DFT results

compound  space group  case  theory  remark  electron effective mass [mₑ]
triclinic In₄AlGa₃P₄As₄  P1  -  PBEsol  -  0.05
rhombohedral In₄AlP₃As₂  R3m  -  r2SCAN+rVV10  -  0.07
2H-MoTe₂  -  2D form, 1 layer  LDA  doubtful  0.57
rhombohedral Y₂AlGaO₆  R3̄  -  PBEsol  -  1.84
SnGeF4  P21  sheet, 2 layers  r2SCAN+rVV10+SOC  doubtful  1.28
triclinic Mg₅Zn₃Se₆Te₂  P1  -  TASK  -  0.27